Within B3LYP-D4/C-PCM with 12 explicit outer waters, the uncharged aqueous species [In(NO₃)₃(H₂O)₃] (octahedral, singlet, ligand bound by 3 O; ligand, in any protonation state: nitrate) (remark: a species may have a lower form) is found to have a mean coordination bond length ⟨In–O_lig⟩ of 2.233 angstrom, an average In–OH₂ bond length of 2.179 angstrom, a number of hydrogen bonds accepted from the solute by outer-shell water molecules of 5 and a hydrogen-bond number N_HB (donor: outer waters, acceptor: solute) of 6.